{"formula": "Fm-3m Al(111) on F-43m BeS(100), fit 2", "xc": "r²SCAN+rVV10", "remark": "this method failed a lab check: work of separation", "work of separation [J/m²]": 0.803}
{"formula": "Ag(111) on TiO2(101) (anatase structure)", "xc": "r²SCAN+rVV10", "remark": "this method failed a lab check: a work of adhesion's change between two substrates", "work of separation [J/m²]": 0.660, "min(W_sep, 2γ_metal) [J/m²]": 0.657, "equilibrium contact angle [degrees]": 118}
{"formula": "film of tetragonal IrO2 (110) on orthorhombic WP2 (010)", "xc": "r²SCAN+rVV10", "work of separation [J/m²]": 2.10, "shortest distance across the interface [angstrom]": 1.59, "junction contact potential [eV]": 1.11}
{"formula": "film of trigonal CaI2 (0001) on rhombohedral Fe2O3 (0001)", "xc": "r²SCAN+rVV10", "work of separation [J/m²]": 0.361, "shortest distance across the interface [angstrom]": 2.80, "interface dipole potential [eV]": -0.346}
{"formula": "Pnma LaLuO3(100) on P213 ZrOS(110)", "xc": "r²SCAN+rVV10", "work of separation [J/m²]": 1.98, "shortest distance across the interface [angstrom]": 2.01, "interface dipole potential [eV]": -1.51}
{"formula": "F-43m ZnTe(110) on I-42d CuGaTe2(110)", "xc": "r²SCAN+rVV10", "work of separation [J/m²]": 0.909, "shortest distance across the interface [angstrom]": 2.54, "interface dipole potential [eV]": -0.0404}
{"formula": "film of cubic TaN (100) on tetragonal Sr3Ti2O7 (001)", "xc": "r²SCAN+rVV10", "remark": "this method failed a lab check: work of separation", "work of separation [J/m²]": 0.992}
{"formula": "film of cubic SnF3 (111) on tetragonal SrAu2O4 (100)", "xc": "r²SCAN+rVV10", "work of separation [J/m²]": 1.63, "shortest distance across the interface [angstrom]": 2.02, "interface dipole potential [eV]": 0.0866}
{"formula": "P42/mnm TaO2(100) on Pnna GeAsSe(001)", "xc": "r²SCAN+rVV10", "remark": "this method failed a lab check: work of separation", "work of separation [J/m²]": 0.228}
{"formula": "Fm-3m NaCl(110) on R-3m Ba3As2O8(0001), fit 4", "xc": "r²SCAN+rVV10", "work of separation [J/m²]": 0.527, "shortest distance across the interface [angstrom]": 2.22, "interface dipole potential [eV]": 2.10}
{"formula": "film of cubic KTaO3 (110) on monoclinic LaTaO4 (100)", "xc": "r²SCAN+rVV10", "work of separation [J/m²]": 1.18, "shortest distance across the interface [angstrom]": 2.47, "interface dipole potential [eV]": -1.08}
{"formula": "film of tetragonal CdSnP2 (101) on tetragonal CdGeAs2 (101), fit 2", "xc": "r²SCAN+rVV10", "work of separation [J/m²]": 1.55, "shortest distance across the interface [angstrom]": 2.33, "interface dipole potential [eV]": 0.0206}